DFT results

Crystal & Space group & Case & Functional & Result \\
\hline
Nb3AsP2 & No. 8 & - & PET-OMat-S (machine-learned potential) & formation energy -0.87 eV per atom \\
W2Mo2Se7Te & No. 156 & In substituting for Mo (In_Mo) (next to 6 Se), 1 in 6 & LDA & calculated gap between filled and empty levels 0.000 eV \\
MnP-type WP & No. 62 & - & SevenNet-0 (machine-learned potential) & formation energy -0.48 eV per atom \\
LiBa3N & P63/mmc & - & AM05 & volume 37.7 Å³ per atom \\
GeSiO4 & I41md & (110) surface, 6.5 Å film & LDA & electron affinity 5.83 eV \\
BeCl2 & No. 164 & - & rev-vdW-DF2 & calculated band gap 5.80 eV \\
Bi3SbTe6 & Cm & sheet, 1 layer & r2SCAN+D4 & hole mass (harmonic mean over directions) 0.524 m_e \\
BaPd2PAs & P4mm & - & PET-OMAD-S (machine-learned potential) & elastic constant C44 26.75 GPa \\